Calculated properties

monoclinic HfO2 in P2_1/c, Ca on the Hf site neighboring Zr on the Hf site, charge -1, spin 1/2, about C1 symmetry, nucleus: O with 2 Hf at 2.04 to 2.12 Å, 1 O at 2.13 Å and 1 Ca at 2.36 Å, with the most spin
functional: HSE
remark: this charge is never the stable one
smallest-magnitude principal value of the ¹⁷O hyperfine tensor: 52.0 MHz
¹⁷O A-tensor eigenvalue of intermediate magnitude: 53.9 MHz
largest-magnitude principal value of the ¹⁷O hyperfine tensor: -242 MHz
core-polarisation term of the isotropic ¹⁷O HFCC: 84.4 MHz